First-principles data

LaCu2In5 intermetallic in Immm, #71; DFT-r2SCAN; minimum copper–indium bond distance d_min 2.58 angstrom; minimum lanthanum–copper bond distance d_min 3.46 angstrom
calcium copper gallium germanide (Ca2Cu4Ga3Ge) in P-4m2, #115; DFT-r2SCAN; minimum copper–gallium bond distance d_min 2.42 angstrom; minimum copper–germanium bond distance d_min 2.48 angstrom; minimum calcium–copper bond distance d_min 3.17 angstrom
ScZrRu in C2/m; DFT-r2SCAN; minimum zirconium–ruthenium bond distance d_min 2.67 angstrom; minimum scandium–ruthenium bond distance d_min 2.81 angstrom
FeSn4 intermetallic in I4/mmm, #139; DFT-r2SCAN; minimum iron–tin bond distance d_min 2.73 angstrom
AgAu2 intermetallic in Pnma, #62; DFT-r2SCAN; minimum silver–gold bond distance d_min 2.90 angstrom; NN Au–Au separation 2.90 angstrom
HfCo2SiB in I4mm, #107; DFT-r2SCAN; minimum cobalt–boron bond distance d_min 2.07 angstrom; minimum silicon–boron bond distance d_min 2.14 angstrom; minimum hafnium–boron bond distance d_min 2.73 angstrom
silver bismuth fluoride (Ag2BiF6) in Pmn2_1, #31; DFT-r2SCAN; minimum silver–fluorine bond distance d_min 2.22 angstrom; minimum bismuth–fluorine bond distance d_min 2.26 angstrom
ytterbium copper germanide (YbCu2Ge2) in I4/mmm, #139; DFT-r2SCAN; minimum copper–germanium bond distance d_min 2.42 angstrom; minimum ytterbium–germanium bond distance d_min 3.11 angstrom
sodium thallium indium fluoride (Na2TlInF6) in R3, #146; DFT-r2SCAN; minimum indium–fluorine bond distance d_min 2.08 angstrom; minimum sodium–fluorine bond distance d_min 2.23 angstrom; minimum thallium–fluorine bond distance d_min 2.61 angstrom
ordered Ba0.5Sr0.5B6 in Fm-3m, #225; DFT-r2SCAN; NN B–B separation 1.73 angstrom; minimum barium–boron bond distance d_min 3.11 angstrom; minimum strontium–boron bond distance d_min 3.11 angstrom
KNbI3Cl3 in R3m, #160; r2SCAN+rVV10; minimum niobium–chlorine bond distance d_min 2.37 angstrom; minimum niobium–iodine bond distance d_min 2.75 angstrom; minimum potassium–chlorine bond distance d_min 3.43 angstrom
TlAg2CuF6 in P-1; r2SCAN+U; minimum copper–fluorine bond distance d_min 1.86 angstrom; minimum thallium–fluorine bond distance d_min 2.15 angstrom; minimum silver–fluorine bond distance d_min 2.28 angstrom